First-principles data

rhombohedral Sr2AuAs [R-3m] / GGA-PBEsol / elastic constant C44: 29.18 GPa / Poisson's ratio (Hill average): 0.278 / longitudinal speed of sound in a polycrystal: 2.939 km/s / transverse speed of sound in a polycrystal: 1.630 km/s / elastic Debye temperature: 172.2 K
cubic manganese hexafluorozirconate / GGA-PBEsol / volume: 17 Å³ per atom